1. 3C-SiC (F-43m), Mn on Si's site, net spin 2 μB at charge +1 and 3 μB at charge 0: DD-r2SCAN + one-dimensional multiphonon theory with HSE06 coupling (remark: from an extrapolated curve; other routes probably dominate; such values missed their lab check badly, and real capture can be far faster) direct multiphonon capture cross-section at 300 K (electron capture at charge +1) 3.1e-18 cm²